First-principles data

dielectric-dependent range-separated hybrid r²SCAN run on an adatom of S on free-standing monolayer SnS (puckered) (remark: such values missed their lab check) finished: (0/2-) defect level above the top of the valence band = 2.26 eV, (0/2-) defect level below the bottom of the conduction band = 0.82 eV, charge-state transition energy E(0/-2) on the absolute vacuum scale = -3.41 eV
HSEsol run on argutite (germanium(IV) oxide), substitutional Ga impurity at the Ge site, lowest formation energy configuration for each q (remark: not checked against measurements) finished: acceptor ionization energy (0/-) = 0.15 eV, pressure coefficient of the (0/-1) charge transition level with respect to the valence band edge = -4 meV/GPa, pressure coefficient of the (0/-1) transition level relative to the conduction band, as depth below the CBM = 56 meV/GPa
DD-RSH-CAM run on CuAu-ordered Ga0.5Al0.5As, substitutional Ta impurity at the Ga site, atomically ordered alloy (remark: spin-orbit coupling matters here, and is left out; less sure for a partly filled d or f shell) finished: (2+/+) defect level above the top of the valence band = 0.30 eV, (2+/+) defect level below the bottom of the conduction band = 1.73 eV, (+/0) defect level above the top of the valence band = 0.83 eV, donor ionization energy (+/0) = 1.21 eV
dielectric-dependent range-separated hybrid r²SCAN run on chlorine atom replacing oxygen in a free-standing SnO monolayer (remark: the same atoms are lower as another defect; such values missed their lab check) finished: (+/0) defect level above the top of the valence band = 3.05 eV, donor ionization energy (+/0) = 2.57 eV, charge-state transition energy E(+1/0) on the absolute vacuum scale = -4.01 eV, acceptor ionization energy (0/-) = 3.58 eV, (0/-) defect level below the bottom of the conduction band = 2.04 eV, charge-state transition energy E(0/-1) on the absolute vacuum scale = -3.47 eV